Computed values

ordered Mg0.5Cd0.25Zn0.25O (Pm, no. 6); WC; effective mass of electrons 0.24 m0